First-principles data

| Formula | Space group | System | Method | E_vac − EF [eV] |
|---|---|---|---|---|
| LaLuO₂ | R3̄m | (112̄0) face, thickness t = 8.4 Å | PBEsol | 3.0 |
| InAu₂Th | - | film with its surfaces parallel to the (110) planes, with a thickness of about 12 Å | HSE06 | 4.0 |